Task: estimate the r2SCAN+rVV10 result for the (100) surface of cubic AlSb.
Answer: surface energy 1.0 J/m2